Within hybrid DFT (HSE06), CdAl4Sb4S (Imm2) is found to have a calculated least direct gap of 1.75 eV and a calculated band gap with spin-orbit coupling of 1.63 eV.

Within DFT (r2SCAN), Ti12Ga8N3 (R32) is found to have a volume of 14 Å³ per atom.

NbW7Se16 (P-6m2) was studied in r²SCAN+rVV10, where its magnetic moment equals 0.0 μB per atom.

Co2Ge (Pnma) was studied in DFT (r2SCAN) (remark: the magnetic order is undecided), where its magnetic moment equals 0.6 μB per atom.